r²SCAN-D4//ωB97X-D3(BJ) gives the electron-attachment-induced fragmentation of vapor-phase SnF$_{2}$Br into SnFBr⁻ and neutral F (remark: not checked against measurements) a thermochemical threshold E$_{th}$(0 K) of 1.52 eV.
B2GP-PLYP-D3(BJ)//ωB97X-D3(BJ) predicts that the gas-phase dissociative electron attachment e⁻ + GeH3(OiPr) → GeH2(OiPr) + H⁻ (remark: not checked against measurements) has a thermochemical threshold E$_{th}$(0 K) of 2.92 eV.
ωB97M-V//ωB97X-D3(BJ) predicts that the gas-phase ion-pair formation e⁻ + SiH(NCO) → Si(NCO)⁺ + H⁻ + e⁻ (remark: not checked against measurements) has a thermochemical threshold E$_{th}$(0 K) of 9.09 eV.
ωB97M-V//ωB97X-D3(BJ) gives the gas-phase dissociative ionization e⁻ + SiMe(OH)3 → SiMe(OH)2 + OH⁺ + 2 e⁻ (remark: not checked against measurements) a thermochemical threshold E$_{th}$(0 K) of 18.83 eV.
CCSD(T)//ωB97X-D3(BJ) gives dissociative electron ionisation of an isolated AsCl$_{2}$(NCO) molecule into AsCl(NCO)⁺, atomic chlorine and 2 outgoing electrons (remark: not checked against measurements) a thermochemical threshold E$_{th}$(0 K) of 11.48 eV.
PBE0-D3(BJ)//ωB97X-D3(BJ) gives the electron-attachment-induced fragmentation of vapor-phase GaH$_{3}$(PH$_{3}$) into GaH$_{2}$(PH$_{3}$)⁻ and neutral H (remark: not checked against measurements) a thermochemical threshold E$_{th}$(0 K) of 2.33 eV.
r²SCAN-D4//ωB97X-D3(BJ) predicts that electron ionization of gaseous W(CO)$_{5}$(OH$_{2}$) with neutral loss of W(CO)$_{4}$(OH$_{2}$) to leave CO⁺ and 2 free electrons (remark: not checked against measurements) has a thermochemical threshold E$_{th}$(0 K) of 15.69 eV.
PBE0-D3(BJ)//ωB97X-D3(BJ) gives the gas-phase ion-pair formation e⁻ + NbO(OMe)2 → NbO(OMe)⁺ + OCH3⁻ + e⁻ (remark: not checked against measurements) a thermochemical threshold E$_{th}$(0 K) of 10.31 eV.
CCSD(T)//ωB97X-D3(BJ) gives the gas-phase ion-pair formation e⁻ + MgCl(OMe) → MgCl⁻ + OCH3⁺ (rearranged) + e⁻ (remark: not checked against measurements) a thermochemical threshold E$_{th}$(0 K) of 9.71 eV.
ωB97M-V//ωB97X-D3(BJ) gives the gas-phase dissociative ionization e⁻ + Ru(CO)4(NCMe) → Ru(CO)3(NCMe)⁺ + CO + 2 e⁻ (NCMe: acetonitrile) (remark: not checked against measurements; far from the other functionals) a thermochemical threshold E$_{th}$(0 K) of 7.30 eV.
PBE0-D3(BJ)//ωB97X-D3(BJ) predicts that gas-phase dissociative attachment (e + Hf(SiH$_{3}$)Cl$_{3}$ → SiH$_{3}$ + HfCl$_{3}$⁻) (remark: not checked against measurements) has a thermochemical threshold E$_{th}$(0 K) of 1.42 eV.
ωB97M-V//ωB97X-D3(BJ) gives dissociative electron attachment to gas-phase RuF₂Cl yielding RuFCl⁻ + F (remark: not checked against measurements) a thermochemical threshold E$_{th}$(0 K) of 0.99 eV.